Computed values

r2SCAN gives an O atom (bonded to 3 Ga; 3.17 Å from the defect) at an O vacancy (charge 0; the missing O was bonded to 2 Ga and 1 Zn; nearest metals Ga at 1.5 Å, Ga at 1.7 Å, Zn at 2.6 Å, Zn at 3.2 Å and Ga at 3.6 Å) in amorphous gallium zinc oxide with an atomic Ga:Zn ratio of 2:1 (remark: such values missed their lab check; a learned potential made the glass; the sign means little, as η is near 1) a ¹⁷O C_Q of 5.40 MHz and a quadrupole asymmetry parameter η of 0.98.

r2SCAN gives Rh (Fm-3m) ([221] tensile deformation with full transverse and shear relaxation) an elastic modulus E in the small-strain limit of 458 GPa.